compound	functional	remark	internal Si-Cl bond length of the adsorbate [angstrom]
SiClOCH(CH3)2 adsorbed on Si/Ti-terminated Ti5Si3(0001)	rev-vdW-DF2	the program warned about an electronic state	2.26